First-principles data

## Au1 Hg1 Yb1 (P-62m)
PBEsol, Reuss's bound at 300 K results
BR (300 K, PBEsol): 66 GPa

## Ba4P2O (I4mm)
HSE06 results
calculated minimum direct band gap: 1.27 eV

## LiAgO (P-6m2)
r²SCAN results
E_f: -1.02 eV per atom

## Ba1 Hg2 Li5 (R-3m)
r²SCAN results
E_f: -0.25 eV per atom

## LaSb2 (Cmce)
r2SCAN+rVV10 results
mass density: 6.90 g/cm^3
ΔE vs. competing phases: -10 meV/atom
cohesion energy: 4.32 eV per atom
DOS at the Fermi level: 0.27 per eV per atom

## B2 Ta1 Zr1 (Amm2)
r²SCAN results
E_f: -0.79 eV per atom

## Ge1 Mg1 O3 (Pna21)
r2SCAN, of the electrons alone, at long wavelengths results
index of refraction: 1.930
birefringence Δn: 0.014
observed: Ge1 Mg1 O3 (phase not stated): refractive index 1.741 (at 589 nm, least principal value)

## Ga1 Li1 Mg3 O5 (Cm)
an optimally tuned hybrid (PBE-based) results
tuned short-range exact-exchange mixing parameter: 31.6 %
spatial spread of the Wannier orbital on which the hybrid functional is tuned: 0.90 Å²